Calculated properties

Task: estimate the DFT (r2SCAN) result for an O atom (bonded to 1 In, 1 Ga and 1 Zn at 1.81 to 2.04 Å) in low-density amorphous structure of InGaZnO4 at 5.24 grams per cubic centimetre (sample 5, generated by quenching, no defect introduced) (remark: such values missed their lab check; a learned potential made the glass).
Answer: ¹⁷O quadrupolar coupling constant C_Q 5.43 MHz and EFG asymmetry parameter η 0.71

Q: What does HSE06 on r²SCAN geometries give for an O atom (bonded to 2 In and 2 Zn at 1.99 to 2.17 Å) in amorphous 1:1:4 indium-gallium-zinc oxide (sample 4, generated by quenching, no defect introduced) (remark: such values missed their lab check; a learned potential made the glass)?
A: The ¹⁷O quadrupolar coupling constant C_Q is 2.46 MHz.

Task: estimate the HSE06 on r²SCAN geometries result for an O atom (bonded to 3 In; 3.37 Å from the defect) at an O vacancy (charge 0; the missing O was bonded to 2 In and 2 Zn; nearest metals In at 1.4 Å, Zn at 1.8 Å, Zn at 2.6 Å, In at 2.6 Å and Zn at 3.1 Å) in amorphous In-Ga-Zn oxide (In:Ga:Zn = 5:1:3) (remark: such values missed their lab check; a learned potential made the glass; the sign means little, as η is near 1).
Answer: ¹⁷O quadrupolar coupling constant C_Q -4.12 MHz

Q: What does DFT (r2SCAN) give for an O atom (bonded to 2 In and 2 Zn; 2.92 Å from the defect) at interstitial H (charge -1; as a hydroxyl; nearest metals Zn at 2.5 Å, Zn at 2.5 Å, Zn at 2.6 Å, Ga at 2.7 Å and In at 2.8 Å) in amorphous 1:1:2 indium-gallium-zinc oxide (remark: such values missed their lab check; a learned potential made the glass; metals trap two of the electrons, and in HSE06 such forms are almost never as stable as charge +1; includes a lasting rearrangement of the glass)?
A: The ¹⁷O quadrupolar coupling constant C_Q is 4.01 MHz and the EFG asymmetry parameter η is 0.48.

Q: What does DFT (r2SCAN) give for an O atom (bonded to 2 In and 1 Ga at 1.86 to 2.15 Å) in amorphous In-Ga-Zn oxide (In:Ga:Zn = 2:2:1) (defect-free, quenched sample 1) (remark: such values missed their lab check; a learned potential made the glass)?
A: The ¹⁷O quadrupolar coupling constant C_Q is 2.76 MHz and the EFG asymmetry parameter η is 0.67.

Q: What does r²SCAN with semicore states give for an O atom (bonded to 2 In and 1 Ga at 1.86 to 2.19 Å) in amorphous 4:2:3 indium-gallium-zinc oxide (sample 6, generated by quenching, no defect introduced) (remark: such values missed their lab check; a learned potential made the glass)?
A: The ¹⁷O quadrupolar coupling constant C_Q is 4.15 MHz.

Q: What does HSE06 on r²SCAN geometries give for an O atom (bonded to 1 In, 1 Ga and 2 Zn; 3.69 Å from the defect) at an O vacancy (charge +2; the missing O was bonded to 2 In and 2 Zn; nearest metals In at 2.0 Å, Zn at 2.3 Å, Zn at 2.3 Å, In at 3.0 Å and Zn at 3.4 Å) in amorphous 3:1:1 indium-gallium-zinc oxide (remark: such values missed their lab check; a learned potential made the glass; includes a lasting rearrangement of the glass)?
A: The ¹⁷O quadrupolar coupling constant C_Q is -2.96 MHz.

Task: estimate the LAK on r²SCAN geometries result for an O atom (bonded to 2 In and 1 Ga; to 3 In and 1 Ga without the defect; 2.76 Å from the defect) at an O vacancy (charge 0; the missing O was bonded to 2 In and 1 Ga; nearest metals In at 1.6 Å, In at 1.8 Å, Ga at 2.2 Å, Ga at 3.6 Å and Ga at 3.7 Å) in indium gallium oxide (amorphous, 1 In per 1 Ga) (remark: such values missed their lab check; a learned potential made the glass).
Answer: ¹⁷O quadrupolar coupling constant C_Q 4.56 MHz

Q: What does DFT (r2SCAN) give for an O atom (bonded to 1 In, 2 Ga and 1 Zn at 1.84 to 2.11 Å) in amorphous 1:3:6 indium-gallium-zinc oxide (sample 3, generated by quenching, no defect introduced) (remark: such values missed their lab check; a learned potential made the glass)?
A: The ¹⁷O quadrupolar coupling constant C_Q is 3.13 MHz and the EFG asymmetry parameter η is 0.49.

Task: estimate the LAK on r²SCAN geometries result for an O atom (bonded to 3 Ga; 2.84 Å from the defect) at an O vacancy holding one H (charge -1; as H on metal; the missing O was bonded to 4 Ga; nearest metals Ga at 1.2 Å, Ga at 1.5 Å, Ga at 3.2 Å, Ga at 3.4 Å and Ga at 3.4 Å) in amorphous Ga2O3 (remark: such values missed their lab check; a learned potential made the glass; metals trap two of the electrons, and in HSE06 such forms are almost never as stable as charge +1).
Answer: ¹⁷O quadrupolar coupling constant C_Q 5.42 MHz

Q: What does LAK on r²SCAN geometries give for an O atom (bonded to 1 In, 1 Ga and 2 Zn; 3.83 Å from the defect) at an O vacancy holding one H (charge -1; as H on metal; the missing O was bonded to 2 In, 1 Ga and 1 Zn; nearest metals In at 2.1 Å, Zn at 2.1 Å, Ga at 2.1 Å, In at 2.2 Å and Zn at 3.3 Å) in amorphous 2:1:3 indium-gallium-zinc oxide (remark: such values missed their lab check; a learned potential made the glass; metals trap two of the electrons, and in HSE06 such forms are almost never as stable as charge +1; includes a lasting rearrangement of the glass)?
A: The ¹⁷O quadrupolar coupling constant C_Q is 3.36 MHz.

Q: What does DFT (r2SCAN) give for an O atom (bonded to 2 In and 1 Ga; 3.93 Å from the defect) at interstitial H (charge -1; as a hydroxyl; nearest metals In at 2.8 Å, In at 2.8 Å, In at 2.9 Å, In at 3.0 Å and In at 3.1 Å) in amorphous 2:1:1 indium-gallium-zinc oxide (remark: such values missed their lab check; a learned potential made the glass; it may ionize in a larger cell; metals trap two of the electrons, and in HSE06 such forms are almost never as stable as charge +1; includes a lasting rearrangement of the glass)?
A: The ¹⁷O quadrupolar coupling constant C_Q is 6.14 MHz and the EFG asymmetry parameter η is 0.75.

Task: estimate the LAK on r²SCAN geometries result for an O atom (bonded to 1 In, 1 Ga and 1 Zn; 3.04 Å from the defect) at interstitial H (charge +1; as a hydroxyl; nearest metals Zn at 2.6 Å, In at 2.7 Å, In at 2.7 Å, In at 2.9 Å and Zn at 2.9 Å) in amorphous 5:1:6 indium-gallium-zinc oxide (remark: such values missed their lab check; a learned potential made the glass).
Answer: ¹⁷O quadrupolar coupling constant C_Q 4.47 MHz

Q: What does DFT (r2SCAN) give for an O atom (bonded to 3 Ga; 2.57 Å from the defect) at an O vacancy holding two H (charge 0; as two H on metals; the missing O was bonded to 4 Ga; nearest metals Ga at 1.6 Å, Ga at 2.1 Å, Ga at 2.3 Å, Ga at 2.3 Å and Ga at 3.2 Å) in amorphous In-Ga oxide (In:Ga = 1:2) (remark: such values missed their lab check; a learned potential made the glass)?
A: The ¹⁷O quadrupolar coupling constant C_Q is 5.39 MHz and the EFG asymmetry parameter η is 0.69.